DFT results

Crystal & Symmetry & Case & Functional & Remark & Result \\
\hline
Cs₂ThCl₄I₂ & C2/m, monoclinic & - & r2SCAN meta-GGA & - & average high-frequency dielectric constant 2.938; n_avg (long-wavelength limit, mean over directions) 1.714 \\
Sr2PdPtH8 & C2/m & - & DFT-LDA & doubtful: it includes the strain energy of another functional's geometry & ΔE_f -0.58 eV per atom \\
Na₂SrSnCl₆ & R3, rhombohedral & - & PBEsol+D3 & doubtful: it relaxed to a cell whose proportions differ from the given one's by over 8% & CBM effective mass 1.36 m_0 \\
ordered Sn₀.₂₅Si₀.₇₅ & P3̄m1, trigonal & - & HSE06 hybrid DFT & - & theoretical band gap 0.43 eV \\
GaPV₂O₈ & C2/m, monoclinic & - & r2SCAN meta-GGA & - & magnetization M 0.17 μB per atom \\
Mg₃HfZr₂N₆ & C2/m, monoclinic & - & MACE-MPA-0 (machine-learned potential) & - & ΔE_f -1.42 eV per atom \\
SrAuP & P6̄m2, hexagonal & - & r2SCAN meta-GGA & - & V/N 23.1 Å³/atom \\
HgIn₂Te₃Se & Cm, monoclinic & - & DFT (PBEsol) & - & bulk modulus B_0 29 GPa \\
CsGaAsH & P3m1, trigonal & same cell size and shape as CsGaPH & DFT (PBEsol) & without LO-TO splitting & ω_max(Γ) 1669 cm-1 \\
Rb₂Ag₂TiSe₄ & C222, orthorhombic & same cell size and shape as K₂Ag₂TiSe₄ & rMS-RPBEl & - & theoretical band gap 1.56 eV \\
Sc2S & P4/nmm & -0.75% biaxial strain in the (100) plane & r2SCAN-L & - & V/N 20.1 Å³/atom \\
Hf2NbC3 & P-3m1 & - & PET-OMat-S (machine-learned potential) & - & V/N 12.1 Å³/atom \\
ordered GaTe₀.₁₂₅Se₀.₈₇₅ & P3m1, trigonal & uniaxial strain ∥ [112̄0]: -0.75% & HSE06+D3(BJ) & - & theoretical min. direct gap 1.434 eV \\
CuCd₂InSe₄ & Cm, monoclinic & -1% (010) biaxial strain & SevenNet-0 (machine-learned potential) & - & V/N 27.5 Å³/atom \\
Mg₂HfO₄ & C2/m, monoclinic & - & HSE06 hybrid DFT & - & theoretical min. direct gap 5.554 eV \\
Pb₃Sn₃S₄Se₂ & P3m1, trigonal & uniaxial strain ∥ [0001]: +2% & PET-OMat-S (machine-learned potential) & - & V/N 27.2 Å³/atom \\